Relaxed structures from a DFT study of these cases, among others:
- the reaction ZrH2* + F* + H2(g) → ZrH3* + HF(g) at a top Zr atom (originally bonded to 6 F) on β-ZrF4(-111)
- the reaction ZrH3* + F* → Zr vacancy + ZrH3F(g) at a top Zr atom (originally bonded to 6 F) on β-ZrF4(-111)
- the reaction Zr* + 4 F* → Zr vacancy + ZrF4(g) at a top Zr atom (originally bonded to 6 F) on β-ZrF4(-111)
- the reaction Zr* + 4 F* + 3 H2(g) → Zr vacancy + ZrH3F(g) + 3 HF(g) at a top Zr atom (originally bonded to 6 F) on β-ZrF4(-111)
- the etch reaction ZrF4(s) + 3 H2(g) → ZrH3F(g) + 3 HF(g) of bulk ZrF4 (C2/c)
- the reaction ZrH2* + F* + SiH4(g) → ZrH3* + SiH3F(g) at a top Zr atom (originally bonded to 6 F) on β-ZrF4(-111)
- the reaction Zr* + 4 F* + 3 SiH4(g) → Zr vacancy + ZrH3F(g) + 3 SiH3F(g) at a top Zr atom (originally bonded to 6 F) on β-ZrF4(-111)
- a top Zr atom (originally bonded to 6 F) carrying 2 H (the surface has 2 F fewer) on β-ZrF4(-111)

They can include metastable forms and reference structures, such as a clean host or a free molecule. Learned potentials proposed many of the starting structures, and made any amorphous part.

A slab (F105H3Zr27), relaxed in r2SCAN+rVV10 with the first 40 atoms held:
135
Lattice="12.5928 0 0 -5.6259 14.2797 0 0 0 30" pbc="T T F"
F 6.562 5.092 6
F 6.148 13.282 6.018
F -0.37 8.184 6.238
F 1.135 10.67 6.421
F 6.27 8.835 6.526
F -0.159 4.394 6.559
F 0.443 13.901 6.705
F 3.51 0.959 6.776
F 0.489 1.557 6.794
F 4.364 11.042 6.801
F -3.847 11.376 6.829
F 8.179 2.036 6.931
F 2.119 6.652 6.933
F -2.265 6.295 7.135
F 5.268 2.695 7.272
Zr 12.093 0.12 7.498
Zr 0.02 9.569 7.461
F -1.667 10.677 7.642
F 10.385 1.208 7.726
Zr 5.885 4.556 7.659
F 4.163 5.598 7.713
Zr 5.387 9.849 7.846
Zr 4.942 0.502 7.925
Zr -1.109 5.087 8.024
F 9.955 3.728 8.215
F 3.912 8.376 8.154
F -2.123 13.208 8.306
F -4.617 13.315 8.34
F 6.993 10.913 8.529
F 7.528 3.866 8.616
F 1.436 8.527 8.563
Zr -3.421 11.593 8.655
F 5.202 13.104 8.728
Zr 8.681 2.07 8.759
F 0.542 6.084 8.799
Zr 2.582 6.747 8.757
F -1.248 8.412 8.835
F 6.688 1.378 8.873
F 6.454 6.139 8.859
F 0.396 10.797 9.154
F 8.795 0.084 9.417
F 6.244 8.615 9.363
F -3.401 9.609 9.404
F -0.141 1.049 9.453
F 3.909 1.521 9.518
F -0.364 3.663 9.469
F 5.021 3.95 9.519
F 4.335 10.821 9.493
F 0.018 13.436 9.499
F 2.645 4.748 9.6
F -1.979 6.075 9.75
F 4.316 6.806 10.08
F 10.335 2.095 10.248
F 8.274 7.29 10.157
F -1.786 11.534 10.179
F 2.098 12.161 10.197
Zr 4.035 12.667 10.332
Zr -2.421 7.982 10.424
F 1.647 2.632 10.581
F -4.301 12.058 10.606
Zr 3.628 3.128 10.694
F 7.966 2.634 10.789
F 1.874 7.244 10.847
Zr 6.216 7.17 10.758
Zr 0.096 11.917 10.861
Zr -0.372 2.308 11.049
F -0.486 7.927 11.145
F 5.904 12.769 11.109
F 6.768 5.175 11.194
F 0.806 9.972 11.445
F 5.593 2.769 11.547
F 5.637 9.012 11.653
F 0.24 0.466 11.811
F -0.84 4.216 11.852
F 3.649 4.708 11.933
F -2.611 9.333 11.868
F 3.985 11.356 11.928
F -0.584 13.75 11.884
F 3.572 14.026 11.859
F -2.475 6.696 12.136
F 3.426 1.763 12.185
F 9.211 4.332 12.2
F 3.107 9.002 12.209
F -3.159 13.666 12.294
Zr 7.275 3.648 12.437
F 7.465 7.354 12.418
F 5.031 6.717 12.468
Zr 1.073 8.213 12.507
F -1.037 11.353 12.544
F 1.384 12.181 12.535
Zr 7.512 12.78 12.504
F 10.847 1.879 12.657
F 0.777 2.61 12.95
F -3.839 11.185 13.075
F -0.026 6.53 13.185
F 6.242 11.203 13.199
Zr 4.657 9.823 13.299
F 8.087 2.032 13.431
Zr -1.739 5.199 13.434
F 5.598 4.179 13.527
F 2.472 6.977 13.509
F 5.492 13.606 13.519
Zr 4.013 0.069 13.561
H 2.126 4.78 13.578
F -0.783 8.863 13.569
Zr 9.669 0.619 13.779
F 7.685 5.198 13.884
Zr 3.913 5.463 13.879
F 5.238 1.471 14.045
F 1.512 9.71 13.955
Zr -2.206 10.337 13.996
H 3.58 3.581 14.241
F 8.975 8.713 14.153
F 6.374 8.833 14.214
F -4.772 13.405 14.268
F 3.507 11.217 14.355
F -2.232 12.62 14.436
F 2.643 13.607 14.424
F 10.092 3.769 14.459
F -0.089 4.449 14.544
Zr 7.599 7.196 14.541
F 0.107 13.346 14.45
F 2.618 1.32 14.572
F 9.711 6.395 14.637
Zr 1.436 11.758 14.6
Zr 1.719 3.284 14.673
F 3.972 8.71 14.69
F 5.591 6.371 14.921
F -0.374 10.911 15.007
H 2.847 4.988 15.447
F 10.204 1.125 15.502
F -2.735 10.373 15.8
F 7.745 7.323 16.403
F 1.814 11.887 16.434
F 1.357 3.067 16.515

A slab (F105H3Zr27), relaxed in r2SCAN+rVV10 with the first 40 atoms held:
135
Lattice="12.5928 0 0 -5.6259 14.2797 0 0 0 30" pbc="T T F"
F 6.562 5.092 6
F 6.148 13.282 6.018
F -0.37 8.184 6.238
F 1.135 10.67 6.421
F 6.27 8.835 6.526
F -0.159 4.394 6.559
F 0.443 13.901 6.705
F 3.51 0.959 6.776
F 0.489 1.557 6.794
F 4.364 11.042 6.801
F -3.847 11.376 6.829
F 8.179 2.036 6.931
F 2.119 6.652 6.933
F -2.265 6.295 7.135
F 5.268 2.695 7.272
Zr 12.093 0.12 7.498
Zr 0.02 9.569 7.461
F -1.667 10.677 7.642
F 10.385 1.208 7.726
Zr 5.885 4.556 7.659
F 4.163 5.598 7.713
Zr 5.387 9.849 7.846
Zr 4.942 0.502 7.925
Zr -1.109 5.087 8.024
F 9.955 3.728 8.215
F 3.912 8.376 8.154
F -2.123 13.208 8.306
F -4.617 13.315 8.34
F 6.993 10.913 8.529
F 7.528 3.866 8.616
F 1.436 8.527 8.563
Zr -3.421 11.593 8.655
F 5.202 13.104 8.728
Zr 8.681 2.07 8.759
F 0.542 6.084 8.799
Zr 2.582 6.747 8.757
F -1.248 8.412 8.835
F 6.688 1.378 8.873
F 6.454 6.139 8.859
F 0.396 10.797 9.154
F 8.805 0.088 9.429
F -0.327 3.618 9.395
F 6.234 8.606 9.379
F -3.403 9.61 9.385
F -0.167 0.989 9.469
F 3.953 1.611 9.51
F 4.371 10.826 9.516
F 0.043 13.413 9.453
F 5.006 4.023 9.562
F -1.977 6.069 9.749
F 2.667 4.815 9.773
F 4.314 6.82 10.041
F 8.272 7.305 10.158
F -1.768 11.552 10.184
F 2.129 12.15 10.193
F 10.325 2.117 10.263
Zr 4.064 12.677 10.348
Zr -2.419 7.99 10.417
F 1.681 2.584 10.503
F -4.3 12.041 10.596
Zr 6.212 7.114 10.741
F 7.915 2.612 10.817
Zr 3.629 3.168 10.756
F 1.885 7.294 10.805
Zr 0.128 11.916 10.847
Zr -0.339 2.309 11.011
F 5.934 12.863 11.105
F 6.905 5.162 11.168
F -0.486 7.862 11.151
F 0.767 9.956 11.445
F 5.549 2.901 11.615
F 5.568 8.902 11.663
F 0.353 0.504 11.842
F -0.787 4.234 11.757
F -2.527 9.385 11.809
F -0.444 13.777 11.828
F 3.601 14.048 11.865
F 4.041 11.377 11.959
F 3.474 1.645 12.1
F -2.546 6.697 12.121
F 9.292 4.24 12.155
F 3.095 9.049 12.221
F -3.06 13.579 12.263
F 3.113 4.269 12.436
F 4.955 6.421 12.35
F 7.401 7.371 12.417
Zr 7.3 3.667 12.481
Zr 1.084 8.201 12.501
F 1.448 12.116 12.535
Zr -5.028 12.796 12.491
F -1.002 11.446 12.558
F 10.938 1.9 12.684
H 0.839 2.616 12.727
F -3.788 11.202 13.082
F 6.294 11.21 13.106
F -0.069 6.538 13.22
Zr 4.725 9.796 13.298
F 8.138 2.041 13.449
Zr -1.749 5.173 13.357
F 2.454 6.882 13.372
Zr 4.118 0.021 13.503
F -0.744 8.912 13.543
F 5.551 13.624 13.526
F 5.64 4.224 13.62
Zr 9.722 0.631 13.777
F 7.844 5.218 13.815
F 5.311 1.46 13.969
F 9.098 8.772 14.049
F 1.547 9.667 13.993
Zr -2.14 10.397 14.006
Zr 4.004 5.596 14.138
F -0.058 4.272 14.242
F 6.498 8.954 14.211
F -4.707 13.415 14.252
F 2.701 1.264 14.426
Zr 1.741 3.181 14.395
F 3.584 11.093 14.434
F 0.2 13.331 14.417
F 2.755 13.538 14.401
F 10.094 3.836 14.504
H 2.151 5.01 14.545
Zr 7.776 7.266 14.512
F 4.091 8.443 14.51
F -2.168 12.635 14.477
F 9.835 6.448 14.628
Zr 1.512 11.723 14.599
H 3.613 3.706 14.723
F 5.9 6.497 14.755
F -0.311 10.926 15.025
F 10.203 1.144 15.511
F -2.685 10.369 15.805
F 3.766 5.974 15.962
F 1.153 2.75 16.11
F 7.9 7.465 16.37
F 1.876 11.895 16.433

A slab (F105H3Zr27), relaxed in r2SCAN+rVV10 with the first 40 atoms held:
135
Lattice="12.5928 0 0 -5.6259 14.2797 0 0 0 30" pbc="T T F"
F 6.562 5.092 6
F 6.148 13.282 6.018
F -0.37 8.184 6.238
F 1.135 10.67 6.421
F 6.27 8.835 6.526
F -0.159 4.394 6.559
F 0.443 13.901 6.705
F 3.51 0.959 6.776
F 0.489 1.557 6.794
F 4.364 11.042 6.801
F -3.847 11.376 6.829
F 8.179 2.036 6.931
F 2.119 6.652 6.933
F -2.265 6.295 7.135
F 5.268 2.695 7.272
Zr 12.093 0.12 7.498
Zr 0.02 9.569 7.461
F -1.667 10.677 7.642
F 10.385 1.208 7.726
Zr 5.885 4.556 7.659
F 4.163 5.598 7.713
Zr 5.387 9.849 7.846
Zr 4.942 0.502 7.925
Zr -1.109 5.087 8.024
F 9.955 3.728 8.215
F 3.912 8.376 8.154
F -2.123 13.208 8.306
F -4.617 13.315 8.34
F 6.993 10.913 8.529
F 7.528 3.866 8.616
F 1.436 8.527 8.563
Zr -3.421 11.593 8.655
F 5.202 13.104 8.728
Zr 8.681 2.07 8.759
F 0.542 6.084 8.799
Zr 2.582 6.747 8.757
F -1.248 8.412 8.835
F 6.688 1.378 8.873
F 6.454 6.139 8.859
F 0.396 10.797 9.154
F 8.806 0.088 9.429
F -0.152 1.025 9.44
F -0.34 3.64 9.427
F 6.244 8.608 9.369
F -3.4 9.611 9.394
F 3.966 1.582 9.531
F 4.36 10.819 9.512
F 0.038 13.421 9.469
F 5.015 4.01 9.559
F 2.665 4.799 9.721
F -1.972 6.066 9.753
F 4.32 6.813 10.058
F 8.282 7.295 10.152
F -1.77 11.549 10.184
F 2.122 12.15 10.191
F 10.343 2.106 10.253
Zr 4.058 12.668 10.345
Zr -2.414 7.985 10.423
F 1.68 2.591 10.509
F -4.288 12.05 10.602
Zr 6.221 7.134 10.745
F 7.945 2.622 10.804
Zr 3.636 3.167 10.754
F 1.886 7.285 10.809
Zr 0.121 11.918 10.851
Zr -0.347 2.3 11.006
F 5.931 12.798 11.099
F 6.876 5.171 11.176
F -0.481 7.869 11.152
F 0.78 9.959 11.443
F 5.582 2.865 11.603
F 5.602 8.946 11.653
F 0.299 0.464 11.78
F -0.767 4.212 11.818
F -2.536 9.374 11.822
F -0.485 13.771 11.853
F 3.603 14.043 11.86
F 4.025 11.373 11.959
F -2.517 6.69 12.137
F 3.468 1.692 12.156
F 9.294 4.258 12.155
F 3.109 9.04 12.214
F 3.307 4.426 12.311
F -3.088 13.624 12.284
F 4.996 6.527 12.395
F 7.434 7.384 12.411
Zr 7.308 3.669 12.469
Zr 1.088 8.202 12.5
F 1.437 12.137 12.532
Zr -5.038 12.788 12.494
F -1.003 11.421 12.556
F 10.919 1.888 12.663
F 0.873 2.576 12.854
F -3.79 11.204 13.085
F 6.287 11.212 13.143
F -0.046 6.518 13.216
Zr 4.719 9.799 13.297
F 8.129 2.033 13.437
Zr -1.738 5.171 13.394
F 2.467 6.918 13.391
Zr 4.096 0.051 13.53
F -0.742 8.896 13.55
F 5.54 13.619 13.513
F 5.652 4.231 13.605
Zr 9.715 0.63 13.773
F 7.839 5.227 13.815
F 5.306 1.47 14.007
F 1.548 9.681 13.979
Zr -2.142 10.387 14.006
Zr 4.01 5.595 14.1
F 9.1 8.76 14.069
F 6.492 8.933 14.208
F -4.722 13.438 14.248
F -0.086 4.322 14.447
H 2.141 4.992 14.375
F 3.575 11.112 14.423
F 0.187 13.338 14.423
F 2.74 13.551 14.407
F 2.705 1.297 14.548
F 10.074 3.797 14.481
Zr 7.76 7.259 14.516
F 4.083 8.485 14.545
F -2.176 12.642 14.468
Zr 1.707 3.184 14.575
Zr 1.503 11.732 14.596
H 3.603 3.7 14.687
F 9.835 6.433 14.651
F 5.883 6.483 14.803
F -0.317 10.924 15.023
F 10.228 1.138 15.501
F -2.691 10.383 15.805
F 3.68 5.92 15.929
H 1.044 2.706 16.205
F 7.906 7.461 16.373
F 1.865 11.893 16.431
